Task: estimate the LDA on r²SCAN+rVV10 geometries result for a free-standing (100) film of 6 cation layers cut from β (C2/m) Ga2O3 (indexed on a 12.2 × 3.0 × 5.8 Å cell, 2×1 cell, bare, doped with 1 In for Ga per 35 Å² cell, dopants in the outermost cation layer) (remark: the same calculation in r2SCAN+rVV10 missed its lab check).
Answer: In segregation energy relative to the film center, negative when favorable -0.421 eV per In